a collision-limit estimate on r2SCAN-D4//PBE0-D3(BJ) gives the gas-phase reaction [Ca(NH2)2]2 → 2 Ca(NH2)2 (remark: not checked against measurements) a log10 of an upper bound on the high-pressure rate constant in s⁻¹ (200 °C) of -11.9, a log10 of an upper bound on the high-pressure rate constant in s⁻¹ (300 °C) of -6.4 and a log10 of an upper bound on the high-pressure rate constant in s⁻¹ (400 °C) of -2.5.

a collision-limit estimate on ωB97M(2)//PBE0-D3(BJ) gives the gas-phase reaction SiMeCl3 → SiMeCl2 + Cl (remark: not checked against measurements) a log10 of an upper bound on the high-pressure rate constant in s⁻¹ (200 °C) of -34.2, a log10 of an upper bound on the high-pressure rate constant in s⁻¹ (300 °C) of -25.2 and a log10 of an upper bound on the high-pressure rate constant in s⁻¹ (400 °C) of -18.9.